AM05 gives trigonal Pd3Cu2Ag (P-3m1) (remark: doubtful: it includes the strain energy of another functional's geometry) a ΔH_mix relative to PdCu (Pm-3m) and PdAg (Pm-3m) of 36.92 meV atom⁻¹.